Calculated properties

r²SCAN+D3(BJ) predicts that a rhombohedral MgSc₂O(112̄0) slab (R3m) (film thickness 6.4 Å) has a specific surface energy of 1.4 J m-2. r2SCAN gives a neutral Cu monovacancy (VCu) in hexagonal Ta₄Cu₃ (P6/mmm) (28-atom simulation cell) (remark: doubtful: the result may have an error that comes from the set-up or the analysis) a mean outward NN displacement Δr around the defect of -0.048 Å. PBEsol predicts that TiMoGe2Si2 (F222) has a DOS near EF (about ±0.4 eV) of 0.419 states/eV per atom, a Hill-averaged shear modulus GH of 110.8 GPa, a polycrystalline Young's modulus (Hill) of 271.3 GPa, a Poisson's ratio (Hill) of 0.225, a speed of sound (longitudinal, polycrystalline) of 6.835 km s⁻¹ and a speed of sound (shear waves, polycrystal) of 4.074 km s⁻¹. sX-LDA predicts that monoclinic GaAlBAs₃ (Cm) has a theoretical smallest valence-to-conduction band gap at the same k-point of 1.397 eV.